First-principles data

We ran HISS on O interstitial near the amorphous ZrO2/amorphous Al2O3 interface (0.9 Å into the amorphous Al2O3 from interface 1, bonded to 2 Al + 1 Zr at charge +2, bonded to 3 Al at charge -2) (remark: one site in one model; a metastable level in HSE06; the defect moves or rebonds away from this site; its depth differs with its charge; the same calculation in HSE06 missed its lab check) and found that its defect level (0/-1) above EV of a-ZrO2 is 3.88 eV.